Calculated properties

Formula & System & Method & Remark & Result \\
\hline
amorphous In-Ga-Zn oxide (In:Ga:Zn = 5:1:3) & mean spectrum of 8 random O atoms, defect-free, quenched sample 5, 1 eV broadening, energy scale calibrated to ZnO's measured peak & r²SCAN with half a core hole & such values missed their lab check; a learned potential made the glass & onset of the O K-edge absorption (where the cross-section reaches 0.25 Mb) 531.66 eV; centroid of the O K-edge absorption (over 528 to 548 eV) 538.69 eV; peak energy of the O K-edge absorption (the only peak) 537.0 eV \\
melt-quenched amorphous InGaZnO$_4$ (quench rate 270 K/ps) & O atom (neighbours Zn at 1.93 Å (which has 4 O), In at 2.06 Å (5 O), In at 2.13 Å (6 O)), defect-free, quenched sample 6, 1 eV broadening, energy scale calibrated to ZnO's measured peak & r²SCAN with half a core hole & such values missed their lab check; a learned potential made the glass & onset of the O K-edge absorption (where the cross-section reaches 0.25 Mb) 530.99 eV; centroid of the O K-edge absorption (over 528 to 548 eV) 538.64 eV; peak energy of the O K-edge absorption (1st of 3 peaks) 533.4 eV; peak energy of the O K-edge absorption (2nd of 3 peaks) 537.9 eV; peak energy of the O K-edge absorption (3rd of 3 peaks) 543.7 eV \\
amorphous In-Ga oxide (In:Ga = 2:1) & O atom (of a hydroxyl; neighbours Ga at 1.91 Å (which has 4 O), Ga at 1.95 Å (5 O); H at 1.016 Å; 1.02 Å from the defect) at interstitial H (charge +1; as a hydroxyl; nearest metals Ga at 2.3 Å, Ga at 2.5 Å, In at 2.7 Å, In at 3.1 Å and In at 3.3 Å), 1 eV broadening, energy scale calibrated to ZnO's measured peak & r²SCAN with a full core hole & such values missed their lab check; a learned potential made the glass; includes a lasting rearrangement of the glass & onset of the O K-edge absorption (where the cross-section reaches 0.25 Mb) 533.68 eV; centroid of the O K-edge absorption (over 528 to 548 eV) 540.02 eV; peak energy of the O K-edge absorption (1st of 3 peaks) 535.2 eV; peak energy of the O K-edge absorption (2nd of 3 peaks) 536.5 eV; peak energy of the O K-edge absorption (3rd of 3 peaks) 539.4 eV \\
amorphous Ga-Zn oxide (Ga:Zn = 2:1) & O atom (neighbours Ga at 1.82 Å (which has 4 O), Zn at 1.87 Å (4 O), Zn at 1.93 Å (4 O)), defect-free, quenched sample 7, 1 eV broadening, energy scale calibrated to ZnO's measured peak & LAK with a full core hole on r²SCAN geometries & such values missed their lab check; a learned potential made the glass & onset of the O K-edge absorption (where the cross-section reaches 0.25 Mb) 532.17 eV; centroid of the O K-edge absorption (over 528 to 548 eV) 538.79 eV; peak energy of the O K-edge absorption (1st of 2 peaks) 535.0 eV; peak energy of the O K-edge absorption (2nd of 2 peaks) 538.2 eV \\
amorphous In-Ga-Zn oxide (In:Ga:Zn = 3:2:1) & O atom (neighbours Ga at 1.90 Å (which has 4 O), Ga at 1.95 Å (5 O), In at 2.07 Å (6 O)), defect-free, quenched sample 3, 1 eV broadening, energy scale calibrated to ZnO's measured peak & LAK with a full core hole on r²SCAN geometries & such values missed their lab check; a learned potential made the glass & onset of the O K-edge absorption (where the cross-section reaches 0.25 Mb) 531.98 eV; centroid of the O K-edge absorption (over 528 to 548 eV) 539.01 eV; peak energy of the O K-edge absorption (1st of 3 peaks) 533.9 eV; peak energy of the O K-edge absorption (2nd of 3 peaks) 538.1 eV; peak energy of the O K-edge absorption (3rd of 3 peaks) 543.7 eV \\
amorphous form of Ga$_2$O$_3$ & O atom (neighbours Ga at 1.83 Å (which has 4 O), Ga at 1.89 Å (5 O), Ga at 2.01 Å (6 O)), defect-free, quenched sample 6, 1 eV broadening, energy scale calibrated to ZnO's measured peak & r²SCAN with a full core hole & such values missed their lab check; a learned potential made the glass & onset of the O K-edge absorption (where the cross-section reaches 0.25 Mb) 532.82 eV; centroid of the O K-edge absorption (over 528 to 548 eV) 538.85 eV; peak energy of the O K-edge absorption (1st of 2 peaks) 536.0 eV; peak energy of the O K-edge absorption (2nd of 2 peaks) 539.5 eV \\
amorphous In-Ga-Zn oxide (In:Ga:Zn = 1:3:2) & O atom (neighbours Ga at 1.83 Å (which has 4 O), Zn at 2.03 Å (5 O), In at 2.14 Å (5 O)), defect-free, quenched sample 6, 1 eV broadening, energy scale calibrated to ZnO's measured peak & LAK with a full core hole on r²SCAN geometries & such values missed their lab check; a learned potential made the glass & onset of the O K-edge absorption (where the cross-section reaches 0.25 Mb) 531.43 eV; centroid of the O K-edge absorption (over 528 to 548 eV) 538.22 eV; peak energy of the O K-edge absorption (1st of 3 peaks) 533.4 eV; peak energy of the O K-edge absorption (2nd of 3 peaks) 536.7 eV; peak energy of the O K-edge absorption (3rd of 3 peaks) 541.1 eV \\
amorphous Ga-Zn oxide (Ga:Zn = 5:1) & O atom (neighbours Ga at 1.77 Å (which has 4 O), Ga at 1.78 Å (4 O); 2.84 Å from the defect) at an O vacancy (charge +2; the missing O was bonded to 3 Ga; nearest metals Ga at 2.2 Å, Ga at 2.4 Å, Ga at 2.5 Å, Ga at 2.5 Å and Ga at 2.8 Å), 1 eV broadening, energy scale calibrated to ZnO's measured peak & r²SCAN with a full core hole & such values missed their lab check; a learned potential made the glass; includes a lasting rearrangement of the glass & onset of the O K-edge absorption (where the cross-section reaches 0.25 Mb) 531.38 eV; centroid of the O K-edge absorption (over 528 to 548 eV) 538.40 eV; peak energy of the O K-edge absorption (1st of 5 peaks) 533.8 eV; peak energy of the O K-edge absorption (2nd of 5 peaks) 535.5 eV; peak energy of the O K-edge absorption (3rd of 5 peaks) 540.6 eV; peak energy of the O K-edge absorption (4th of 5 peaks) 542.8 eV \\
amorphous indium gallium oxide with an atomic In:Ga ratio of 1:2 & O atom (of a hydroxyl; neighbours Ga at 2.09 Å (which has 5 O), In at 2.23 Å (5 O), In at 2.35 Å (6 O); H at 1.007 Å; 1.01 Å from the defect) at interstitial H (charge +1; as a hydroxyl; nearest metals Ga at 2.3 Å, In at 2.4 Å, In at 2.6 Å, Ga at 2.7 Å and In at 2.9 Å), 1 eV broadening, energy scale calibrated to ZnO's measured peak & r²SCAN with a full core hole & such values missed their lab check; a learned potential made the glass & onset of the O K-edge absorption (where the cross-section reaches 0.25 Mb) 533.10 eV; centroid of the O K-edge absorption (over 528 to 548 eV) 539.57 eV; peak energy of the O K-edge absorption (1st of 3 peaks) 534.3 eV; peak energy of the O K-edge absorption (2nd of 3 peaks) 536.5 eV; peak energy of the O K-edge absorption (3rd of 3 peaks) 540.1 eV \\
amorphous indium gallium zinc oxide with an atomic ratio of In:Ga:Zn = 2:3:1 & O atom (neighbours Ga at 1.82 Å (which has 4 O), In at 2.05 Å (5 O), In at 2.15 Å (6 O); 1.91 Å from the defect) at an O vacancy (charge +2; the missing O was bonded to 2 In, 1 Ga and 1 Zn; nearest metals In at 2.3 Å, In at 2.6 Å, Zn at 2.7 Å, Ga at 2.7 Å and In at 3.4 Å), 1 eV broadening, energy scale calibrated to ZnO's measured peak & LAK with a full core hole on r²SCAN geometries & such values missed their lab check; a learned potential made the glass & onset of the O K-edge absorption (where the cross-section reaches 0.25 Mb) 531.86 eV; centroid of the O K-edge absorption (over 528 to 548 eV) 538.54 eV; peak energy of the O K-edge absorption (1st of 4 peaks) 533.5 eV; peak energy of the O K-edge absorption (2nd of 4 peaks) 535.0 eV; peak energy of the O K-edge absorption (3rd of 4 peaks) 538.8 eV; peak energy of the O K-edge absorption (4th of 4 peaks) 544.5 eV \\
amorphous form of In$_2$O$_3$ & O atom (neighbours In at 2.11 Å (which has 5 O), In at 2.15 Å (5 O), In at 2.19 Å (6 O)), defect-free, quenched sample 7, 1 eV broadening, energy scale calibrated to ZnO's measured peak & r²SCAN with a full core hole & such values missed their lab check; a learned potential made the glass & onset of the O K-edge absorption (where the cross-section reaches 0.25 Mb) 531.07 eV; centroid of the O K-edge absorption (over 528 to 548 eV) 538.39 eV; peak energy of the O K-edge absorption (1st of 2 peaks) 532.8 eV; peak energy of the O K-edge absorption (2nd of 2 peaks) 537.0 eV \\
amorphous indium zinc oxide with an atomic In:Zn ratio of 1:3 & O atom (neighbours Zn at 1.95 Å (which has 4 O), Zn at 2.12 Å (4 O), In at 2.19 Å (5 O), In at 2.35 Å (6 O); 2.2 Å from the defect) at an O vacancy (charge +2; the missing O was bonded to 1 In and 4 Zn; nearest metals Zn at 2.0 Å, Zn at 2.1 Å, Zn at 2.3 Å, In at 2.4 Å and Zn at 3.0 Å), 1 eV broadening, energy scale calibrated to ZnO's measured peak & r²SCAN with a full core hole & such values missed their lab check; a learned potential made the glass; includes a lasting rearrangement of the glass & onset of the O K-edge absorption (where the cross-section reaches 0.25 Mb) 531.57 eV; centroid of the O K-edge absorption (over 528 to 548 eV) 538.13 eV; peak energy of the O K-edge absorption (1st of 2 peaks) 533.6 eV; peak energy of the O K-edge absorption (2nd of 2 peaks) 535.7 eV \\
amorphous gallium zinc oxide with an atomic Ga:Zn ratio of 1:2 & O atom (neighbours Ga at 1.81 Å (which has 4 O), Ga at 1.83 Å (4 O), Zn at 2.01 Å (4 O)), defect-free, quenched sample 3, 1 eV broadening, energy scale calibrated to ZnO's measured peak & r²SCAN with half a core hole & such values missed their lab check; a learned potential made the glass & onset of the O K-edge absorption (where the cross-section reaches 0.25 Mb) 532.84 eV; centroid of the O K-edge absorption (over 528 to 548 eV) 539.14 eV; peak energy of the O K-edge absorption (1st of 2 peaks) 535.9 eV; peak energy of the O K-edge absorption (2nd of 2 peaks) 538.4 eV \\
amorphous indium gallium oxide with an atomic In:Ga ratio of 1:5 & O atom (neighbours Ga at 1.88 Å (which has 5 O), Ga at 1.92 Å (5 O), Ga at 1.92 Å (5 O)), defect-free, quenched sample 7, 1 eV broadening, energy scale calibrated to ZnO's measured peak & r²SCAN with a full core hole & such values missed their lab check; a learned potential made the glass & onset of the O K-edge absorption (where the cross-section reaches 0.25 Mb) 533.14 eV; centroid of the O K-edge absorption (over 528 to 548 eV) 539.05 eV; peak energy of the O K-edge absorption (1st of 3 peaks) 535.2 eV; peak energy of the O K-edge absorption (2nd of 3 peaks) 537.6 eV; peak energy of the O K-edge absorption (3rd of 3 peaks) 544.0 eV \\
amorphous In-Ga-Zn oxide (In:Ga:Zn = 10:1:1) & O atom (neighbours In at 2.08 Å (which has 5 O), In at 2.09 Å (5 O), In at 2.19 Å (5 O), In at 2.39 Å (6 O)), defect-free, quenched sample 5, 1 eV broadening, energy scale calibrated to ZnO's measured peak & r²SCAN with half a core hole & such values missed their lab check; a learned potential made the glass & onset of the O K-edge absorption (where the cross-section reaches 0.25 Mb) 531.59 eV; centroid of the O K-edge absorption (over 528 to 548 eV) 538.35 eV; peak energy of the O K-edge absorption (1st of 3 peaks) 533.5 eV; peak energy of the O K-edge absorption (2nd of 3 peaks) 537.4 eV; peak energy of the O K-edge absorption (3rd of 3 peaks) 547.1 eV \\
amorphous indium gallium zinc oxide with an atomic ratio of In:Ga:Zn = 4:2:3 & O atom (neighbours Ga at 2.04 Å (which has 5 O), Zn at 2.06 Å (4 O), In at 2.11 Å (4 O), In at 2.26 Å (6 O); 2.77 Å from the defect) at an O vacancy (charge +2; the missing O was bonded to 1 In, 1 Ga and 1 Zn; nearest metals In at 2.3 Å, Zn at 2.7 Å, Zn at 2.7 Å, Ga at 3.2 Å and Ga at 3.4 Å), 1 eV broadening, energy scale calibrated to ZnO's measured peak & r²SCAN with half a core hole & such values missed their lab check; a learned potential made the glass; includes a lasting rearrangement of the glass & onset of the O K-edge absorption (where the cross-section reaches 0.25 Mb) 530.54 eV; centroid of the O K-edge absorption (over 528 to 548 eV) 538.71 eV; peak energy of the O K-edge absorption (1st of 3 peaks) 534.4 eV; peak energy of the O K-edge absorption (2nd of 3 peaks) 541.1 eV; peak energy of the O K-edge absorption (3rd of 3 peaks) 543.6 eV \\
amorphous indium gallium zinc oxide with an atomic ratio of In:Ga:Zn = 1:4:1 & O atom (neighbours Ga at 1.93 Å (which has 5 O), In at 2.11 Å (6 O), In at 2.27 Å (6 O)), defect-free, quenched sample 2, 1 eV broadening, energy scale calibrated to ZnO's measured peak & r²SCAN with half a core hole & such values missed their lab check; a learned potential made the glass & onset of the O K-edge absorption (where the cross-section reaches 0.25 Mb) 531.14 eV; centroid of the O K-edge absorption (over 528 to 548 eV) 538.68 eV; peak energy of the O K-edge absorption (1st of 4 peaks) 534.0 eV; peak energy of the O K-edge absorption (2nd of 4 peaks) 538.6 eV; peak energy of the O K-edge absorption (3rd of 4 peaks) 542.7 eV; peak energy of the O K-edge absorption (4th of 4 peaks) 544.8 eV \\
amorphous indium gallium zinc oxide with an atomic ratio of In:Ga:Zn = 1:2:1 & O atom (neighbours Ga at 1.90 Å (which has 4 O), Zn at 1.99 Å (4 O), Zn at 2.00 Å (5 O), In at 2.19 Å (5 O)), defect-free, quenched sample 5, rearranged to a lower form, 1 eV broadening, energy scale calibrated to ZnO's measured peak & LAK with a full core hole on r²SCAN geometries & such values missed their lab check; a learned potential made the glass & onset of the O K-edge absorption (where the cross-section reaches 0.25 Mb) 532.37 eV; centroid of the O K-edge absorption (over 528 to 548 eV) 538.87 eV; peak energy of the O K-edge absorption (1st of 2 peaks) 534.8 eV; peak energy of the O K-edge absorption (2nd of 2 peaks) 541.3 eV \\
amorphous indium zinc oxide with an atomic In:Zn ratio of 2:1 & O atom (neighbours Zn at 1.92 Å (which has 4 O), Zn at 2.02 Å (5 O), In at 2.15 Å (5 O), In at 2.23 Å (6 O)), defect-free, quenched sample 7, 1 eV broadening, energy scale calibrated to ZnO's measured peak & r²SCAN with a full core hole & such values missed their lab check; a learned potential made the glass & onset of the O K-edge absorption (where the cross-section reaches 0.25 Mb) 531.84 eV; centroid of the O K-edge absorption (over 528 to 548 eV) 538.48 eV; peak energy of the O K-edge absorption (1st of 5 peaks) 533.2 eV; peak energy of the O K-edge absorption (2nd of 5 peaks) 534.9 eV; peak energy of the O K-edge absorption (3rd of 5 peaks) 537.6 eV; peak energy of the O K-edge absorption (4th of 5 peaks) 538.8 eV \\
amorphous indium zinc oxide with an atomic In:Zn ratio of 5:1 & O atom (neighbours Zn at 2.05 Å (which has 5 O), In at 2.14 Å (5 O), In at 2.17 Å (6 O), In at 2.17 Å (5 O); 3.39 Å from the defect) at an O vacancy (charge +2; the missing O was bonded to 3 In and 1 Zn; nearest metals Zn at 1.3 Å, In at 2.3 Å, In at 2.4 Å, In at 2.9 Å and Zn at 3.2 Å), 1 eV broadening, energy scale calibrated to ZnO's measured peak & r²SCAN with a full core hole & such values missed their lab check; a learned potential made the glass; includes a lasting rearrangement of the glass & onset of the O K-edge absorption (where the cross-section reaches 0.25 Mb) 531.56 eV; centroid of the O K-edge absorption (over 528 to 548 eV) 538.23 eV; peak energy of the O K-edge absorption (1st of 3 peaks) 533.3 eV; peak energy of the O K-edge absorption (2nd of 3 peaks) 535.6 eV; peak energy of the O K-edge absorption (3rd of 3 peaks) 540.3 eV \\
amorphous indium gallium zinc oxide with an atomic ratio of In:Ga:Zn = 2:1:3 & O atom (neighbours Ga at 1.85 Å (which has 4 O), Zn at 2.06 Å (3 O), In at 2.12 Å (5 O), Zn at 2.16 Å (4 O); 2.47 Å from the defect) at an O vacancy (charge 0; the missing O was bonded to 1 Ga and 2 Zn; nearest metals Ga at 1.4 Å, Zn at 1.5 Å, Zn at 2.1 Å, Zn at 3.1 Å and In at 3.5 Å), 1 eV broadening, energy scale calibrated to ZnO's measured peak & LAK with a full core hole on r²SCAN geometries & such values missed their lab check; a learned potential made the glass & onset of the O K-edge absorption (where the cross-section reaches 0.25 Mb) 531.82 eV; centroid of the O K-edge absorption (over 528 to 548 eV) 538.65 eV; peak energy of the O K-edge absorption (1st of 3 peaks) 534.8 eV; peak energy of the O K-edge absorption (2nd of 3 peaks) 537.5 eV; peak energy of the O K-edge absorption (3rd of 3 peaks) 540.7 eV \\
amorphous indium gallium zinc oxide with an atomic ratio of In:Ga:Zn = 1:1:2 & O atom (neighbours Ga at 1.97 Å (which has 4 O), Ga at 1.98 Å (4 O), Zn at 1.99 Å (4 O), In at 2.31 Å (5 O); 1.99 Å from the defect) at an O vacancy (charge +2; the missing O was bonded to 1 Ga and 3 Zn; nearest metals Zn at 1.7 Å, Zn at 2.4 Å, Ga at 2.4 Å, Zn at 3.0 Å and Ga at 3.3 Å), 1 eV broadening, energy scale calibrated to ZnO's measured peak & r²SCAN with a full core hole & such values missed their lab check; a learned potential made the glass; includes a lasting rearrangement of the glass & onset of the O K-edge absorption (where the cross-section reaches 0.25 Mb) 532.05 eV; centroid of the O K-edge absorption (over 528 to 548 eV) 538.84 eV; peak energy of the O K-edge absorption (1st of 4 peaks) 533.4 eV; peak energy of the O K-edge absorption (2nd of 4 peaks) 538.2 eV; peak energy of the O K-edge absorption (3rd of 4 peaks) 541.9 eV; peak energy of the O K-edge absorption (4th of 4 peaks) 545.4 eV \\
amorphous indium gallium zinc oxide with an atomic ratio of In:Ga:Zn = 5:1:6 & O atom (neighbours In at 2.08 Å (which has 5 O), In at 2.17 Å (5 O), In at 2.18 Å (5 O), In at 2.32 Å (6 O)), defect-free, quenched sample 6, 1 eV broadening, energy scale calibrated to ZnO's measured peak & LAK with a full core hole on r²SCAN geometries & such values missed their lab check; a learned potential made the glass & onset of the O K-edge absorption (where the cross-section reaches 0.25 Mb) 531.30 eV; centroid of the O K-edge absorption (over 528 to 548 eV) 538.54 eV; peak energy of the O K-edge absorption (1st of 3 peaks) 532.5 eV; peak energy of the O K-edge absorption (2nd of 3 peaks) 534.4 eV; peak energy of the O K-edge absorption (3rd of 3 peaks) 540.8 eV \\
amorphous indium gallium zinc oxide with an atomic ratio of In:Ga:Zn = 3:1:1 & O atom (neighbours Ga at 1.90 Å (which has 5 O), In at 2.01 Å (4 O), In at 2.03 Å (5 O); 2.67 Å from the defect) at an O vacancy (charge 0; the missing O was bonded to 4 In; nearest metals In at 1.9 Å, In at 2.3 Å, In at 2.6 Å, In at 2.6 Å and In at 2.8 Å), 1 eV broadening, energy scale calibrated to ZnO's measured peak & LAK with a full core hole on r²SCAN geometries & such values missed their lab check; a learned potential made the glass; it may ionize in a larger cell & onset of the O K-edge absorption (where the cross-section reaches 0.25 Mb) 531.24 eV; centroid of the O K-edge absorption (over 528 to 548 eV) 538.85 eV; peak energy of the O K-edge absorption (1st of 5 peaks) 532.2 eV; peak energy of the O K-edge absorption (2nd of 5 peaks) 533.9 eV; peak energy of the O K-edge absorption (3rd of 5 peaks) 536.2 eV; peak energy of the O K-edge absorption (4th of 5 peaks) 539.8 eV \\
amorphous In-Zn oxide (In:Zn = 1:2) & O atom (neighbours Zn at 1.95 Å (which has 4 O), Zn at 2.00 Å (4 O), In at 2.10 Å (5 O), Zn at 2.45 Å (3 O); 3.34 Å from the defect) at an O vacancy (charge 0; the missing O was bonded to 1 In and 2 Zn; nearest metals Zn at 1.6 Å, Zn at 1.6 Å, In at 1.9 Å, Zn at 3.3 Å and Zn at 3.4 Å), 1 eV broadening, energy scale calibrated to ZnO's measured peak & r²SCAN with half a core hole & such values missed their lab check; a learned potential made the glass & onset of the O K-edge absorption (where the cross-section reaches 0.25 Mb) 531.30 eV; centroid of the O K-edge absorption (over 528 to 548 eV) 538.26 eV; peak energy of the O K-edge absorption (the only peak) 536.3 eV \\
amorphous indium gallium zinc oxide with an atomic ratio of In:Ga:Zn = 4:1:1 & O atom (neighbours In at 2.12 Å (which has 6 O), In at 2.14 Å (5 O), In at 2.17 Å (6 O), In at 2.29 Å (6 O)), defect-free, quenched sample 5, 1 eV broadening, energy scale calibrated to ZnO's measured peak & LAK with a full core hole on r²SCAN geometries & such values missed their lab check; a learned potential made the glass & onset of the O K-edge absorption (where the cross-section reaches 0.25 Mb) 531.85 eV; centroid of the O K-edge absorption (over 528 to 548 eV) 538.23 eV; peak energy of the O K-edge absorption (1st of 3 peaks) 533.7 eV; peak energy of the O K-edge absorption (2nd of 3 peaks) 536.3 eV; peak energy of the O K-edge absorption (3rd of 3 peaks) 538.8 eV \\
amorphous gallium zinc oxide with an atomic Ga:Zn ratio of 1:5 & O atom (neighbours Ga at 1.82 Å (which has 4 O), Zn at 1.97 Å (4 O), Zn at 2.04 Å (4 O), Zn at 2.07 Å (4 O)), defect-free, quenched sample 5, 1 eV broadening, energy scale calibrated to ZnO's measured peak & r²SCAN with a full core hole & such values missed their lab check; a learned potential made the glass & onset of the O K-edge absorption (where the cross-section reaches 0.25 Mb) 532.66 eV; centroid of the O K-edge absorption (over 528 to 548 eV) 538.59 eV; peak energy of the O K-edge absorption (the only peak) 537.7 eV \\
amorphous In-Zn oxide (In:Zn = 1:5) & O atom (neighbours Zn at 1.96 Å (which has 4 O), Zn at 1.98 Å (4 O), Zn at 2.06 Å (5 O), In at 2.23 Å (6 O)), defect-free, quenched sample 3, 1 eV broadening, energy scale calibrated to ZnO's measured peak & r²SCAN with a full core hole & such values missed their lab check; a learned potential made the glass & onset of the O K-edge absorption (where the cross-section reaches 0.25 Mb) 531.86 eV; centroid of the O K-edge absorption (over 528 to 548 eV) 538.29 eV; peak energy of the O K-edge absorption (1st of 2 peaks) 534.3 eV; peak energy of the O K-edge absorption (2nd of 2 peaks) 536.6 eV \\
amorphous indium gallium oxide with an atomic In:Ga ratio of 3:1 & O atom (neighbours Ga at 1.86 Å (which has 4 O), In at 2.23 Å (5 O), In at 2.26 Å (6 O), In at 2.59 Å (6 O); 2.4 Å from the defect) at an O vacancy (charge +2; the missing O was bonded to 3 In and 1 Ga; nearest metals In at 1.9 Å, In at 2.2 Å, Ga at 2.4 Å, In at 2.6 Å and In at 3.3 Å), 1 eV broadening, energy scale calibrated to ZnO's measured peak & r²SCAN with a full core hole & such values missed their lab check; a learned potential made the glass & onset of the O K-edge absorption (where the cross-section reaches 0.25 Mb) 531.81 eV; centroid of the O K-edge absorption (over 528 to 548 eV) 538.16 eV; peak energy of the O K-edge absorption (1st of 3 peaks) 533.2 eV; peak energy of the O K-edge absorption (2nd of 3 peaks) 539.1 eV; peak energy of the O K-edge absorption (3rd of 3 peaks) 542.4 eV \\
amorphous indium gallium zinc oxide with an atomic ratio of In:Ga:Zn = 1:3:6 & O atom (neighbours Ga at 1.86 Å (which has 5 O), Zn at 1.87 Å (4 O), Zn at 1.91 Å (4 O); 2.98 Å from the defect) at an O vacancy (charge +2; the missing O was bonded to 1 Ga and 3 Zn; nearest metals Zn at 1.7 Å, Ga at 2.3 Å, Ga at 2.6 Å, Zn at 2.8 Å and Zn at 2.8 Å), 1 eV broadening, energy scale calibrated to ZnO's measured peak & LAK with a full core hole on r²SCAN geometries & such values missed their lab check; a learned potential made the glass; includes a lasting rearrangement of the glass & onset of the O K-edge absorption (where the cross-section reaches 0.25 Mb) 531.74 eV; centroid of the O K-edge absorption (over 528 to 548 eV) 538.94 eV; peak energy of the O K-edge absorption (1st of 2 peaks) 534.6 eV; peak energy of the O K-edge absorption (2nd of 2 peaks) 541.2 eV \\
amorphous Ga-Zn oxide (Ga:Zn = 1:1) & O atom (neighbours Ga at 1.83 Å (which has 4 O), Zn at 1.87 Å (4 O), Zn at 1.91 Å (4 O)), defect-free, quenched sample 3, 1 eV broadening, energy scale calibrated to ZnO's measured peak & r²SCAN with a full core hole & such values missed their lab check; a learned potential made the glass & onset of the O K-edge absorption (where the cross-section reaches 0.25 Mb) 532.43 eV; centroid of the O K-edge absorption (over 528 to 548 eV) 538.72 eV; peak energy of the O K-edge absorption (1st of 3 peaks) 534.2 eV; peak energy of the O K-edge absorption (2nd of 3 peaks) 541.1 eV; peak energy of the O K-edge absorption (3rd of 3 peaks) 545.6 eV \\
amorphous In-Ga-Zn oxide (In:Ga:Zn = 2:2:1) & O atom (neighbours In at 2.04 Å (which has 5 O), In at 2.09 Å (5 O), Zn at 2.31 Å (6 O), In at 2.37 Å (6 O)), defect-free, quenched sample 6, 1 eV broadening, energy scale calibrated to ZnO's measured peak & LAK with a full core hole on r²SCAN geometries & such values missed their lab check; a learned potential made the glass & onset of the O K-edge absorption (where the cross-section reaches 0.25 Mb) 530.95 eV; centroid of the O K-edge absorption (over 528 to 548 eV) 538.29 eV; peak energy of the O K-edge absorption (1st of 4 peaks) 532.0 eV; peak energy of the O K-edge absorption (2nd of 4 peaks) 533.8 eV; peak energy of the O K-edge absorption (3rd of 4 peaks) 538.0 eV; peak energy of the O K-edge absorption (4th of 4 peaks) 543.5 eV \\